Within PBEsol, ordered In0.5Ga0.5AlO3 in Cm, no. 8 is found to have an average distance from Ga to its 4 nearest neighbors of 1.901 angstrom and an average distance from In to its 4 nearest neighbors of 2.025 angstrom. Within PBE, In2GaN3 in Cm, no. 8 is found to have an average distance from Ga to its 4 nearest neighbors of 2.002 angstrom. Within r2SCAN, ordered In0.75Ga0.25N in Cm, no. 8 is found to have an average distance from Ga to its 4 nearest neighbors of 1.985 angstrom.